optB88-vdW//rev-vdW-DF2 run on reaction Ir(EtCp)(chd)* + O* → Ir(chd)* + cyclo[C(CH2CH3)(O)CHCHCHCH]* on Ir(100), chd: 1,3-cyclohexadiene (remark: this method puts whole depositions too far uphill; an adsorbed state has a lower form, perhaps behind a barrier) finished: reaction energy at infinite separation of the adsorbed species = -3.34 eV
r2SCAN+rVV10//rev-vdW-DF2 run on hfac* + N2H4* → Hhfac* + NH2NH* on Rh(100), Hhfac: hexafluoroacetylacetone (enol), hfac: hexafluoroacetylacetonate (remark: not checked against measurements) finished: reaction energy at infinite separation of the adsorbed species = -0.44 eV
RPBE//rev-vdW-DF2 run on formation of NiCl* and Cl* from NiCl2* on the Al/Ni-terminated NiAl(110) slab with CH3 preadsorbed at a surface density of 7.5 nm⁻², surface cell area 0.94 nm² (remark: this method puts whole depositions too far uphill; the layer rearranges into a higher form than its reference, and a lower one may exist; the layer rearranges into a lower form than its reference; an adsorbed state may be short-lived; the layer has a lower arrangement that the search missed) finished: reaction energy at infinite separation of the adsorbed species = -1.16 eV
rev-vdW-DF2//r2SCAN+rVV10 run on α-cristobalite SiO2(101) at a hydroxyl coverage of 4.9 nm⁻² (one OH per silanol Si), reaction O-InMe2* + H → O-InMe* + CH4 (ligand's removal by a hydrogen atom; following O-H* + InMe3 → O-InMe2* + CH4; the grafted In is bonded to one O and one OH of the surface), 1.63 nm² supercell (remark: not checked against measurements) finished: net energy change from isolated reactants to isolated products = -2.00 eV, energy of the adsorbed products relative to the separated reactants, prior to desorption = -2.15 eV, ΔE_des (gaseous product) = 0.16 eV
RPBE//rev-vdW-DF2 run on Al(CH3)3* + ZrI4* → Al(CH3)3I* + ZrI3* on the Al-terminated (110) surface of D0₂₃ ZrAl3 (remark: this method puts whole depositions too far uphill; an adsorbate has partly split) finished: reaction energy at infinite separation of the adsorbed species = 0.30 eV
RPBE//rev-vdW-DF2 run on reaction Al(N(CH3)2)(dmap)* → Al(dmap)* + N(CH3)2* on Al/Cu-terminated θ-CuAl2(101), dmap: 1-dimethylamino-2-propoxide (remark: this method puts whole depositions too far uphill) finished: reaction energy at infinite separation of the adsorbed species = -0.09 eV